## HfMoN$_2$ (space group #51)
r²SCAN results
E$_f$: -1.1 eV atom⁻¹

## TlVOBr$_3$Cl (space group #1)
LDA results
E$_f$: -1.5 eV atom⁻¹